First-principles data

1. AgZn2AlSeS3 (space group Cm): HSE06 (remark: doubtful: it includes the strain energy of another functional's geometry) formation energy referenced to the I$\bar{4}$2m phases of AgZn$_2$AlSe$_4$ and AgZn$_2$AlS$_4$ 3.980 meV per atom